Within MS-B86bl, Ir substituting for Si in chalcopyrite CdSiAs2 (1 of 8 replaced) (remark: doubtful) is found to have a total magnetization of the cell of 0.411 μB and a maximum local spin moment of 0.138 μB.

Within DFT-r2SCAN, Si substituting for Se in wurtzite CdSe (P63mc) (1 in 18) is found to have a total magnetization of the cell of 2 μB.

Within DFT-PBEsol, S substituting for Cl in francium scandium silver chloride (Fr2ScAgCl6) (I4/mmm, no. 139) (1 of 18 replaced) is found to have a total magnetization of the cell of 1 μB and a maximum local spin moment of 0.469 μB.

La substituting for Gd in Gd2Ti2O7 (Fd-3m) (1 in 8) was studied in mBEEF, where its total magnetization of the cell equals 49.01 μB and its maximum local spin moment equals 6.818 μB.